Simulation summary

Within r2SCAN+rVV10, Ge$_3$O$_4$ (#55) is found to have a computed E$_g$^dir of 1.771 eV.
Within PET-OMat-S (machine-learned potential), a neutral Ni$_{Mo}$ center (6-fold site) in Mo$_9$NiSi$_6$ (#5) (32-atom cell, chemical potentials of the pure elements) is found to have an energy of formation of -0.79 eV.
Within HISS, a two-dimensional (2D) nanosheet of BiSbSeTe$_2$ (#8) (2-layer-thick film) (remark: doubtful) is found to have an electron affinity (EA) of 4.40 eV.
Within hybrid DFT (HSE06), the (100) surface of NiTaO4 (I41md) (9.8 Å film) is found to have a mean nearest-neighbour distance of 1.874 angstrom, a slab thickness d between the centres of the outermost atoms of 9.040 angstrom and a shortest interatomic distance d$_{min}$ of 1.824 angstrom.
Within PET-OMat-S (machine-learned potential), an Ir$_{Si}$ center in Si (#206) (sublattice concentration 1/64) is found to have an energy of substitution of -0.24 eV.
Within PET-MAD-S 1.6 (machine-learned potential), HfPd$_4$Au$_4$ (#139) is found to have a formation energy of -0.44 eV per atom.
The (010) facet of Ca$_2$GaGeAs (#11) (t$_{film}$ = 4.1 Å) was studied in DFT (r2SCAN), where its surface energy per unit area equals 0.68 J m⁻².
A Pd$_{Pt}$ center (11-fold site) in Pt$_5$SnP (#123) (sublattice concentration 1/20) was studied in hybrid DFT (HSE06), where its density of states N(E) averaged over approximately E$_F$ ± 0.4 eV equals 0.276 states/eV per atom.
Within DFT (r2SCAN), a neutral Vac$_{S}$ center in AuAlS$_2$ (#13) (32-atom cell, chemical potentials of the pure elements) is found to have an energy of formation of 1.83 eV.
A slab cut parallel to the (0001) plane of Mg$_3$Bi$_2$ (thickness ~14 Å, As replacing the outermost Bi atoms) was studied in DFT-PBEsol, where its mean nearest-neighbour distance equals 2.801 angstrom, its thickness between the outermost atoms equals 13.50 angstrom and its first-neighbor distance from a substitutional site to the film's host atoms equals 2.517 angstrom.
Within hybrid DFT (HSE06), the (11-20) face of KZn4P3 (R-3m) (10.0 Å thin film) is found to have a computed E$_g$ of 1.48 eV.
Within DFT-PBEsol, the (11$\bar{2}$0) facet of CdZn$_3$Se$_2$Te$_2$ (#156) (t$_{film}$ = 8.4 Å) is found to have an ionisation energy of 5.48 eV.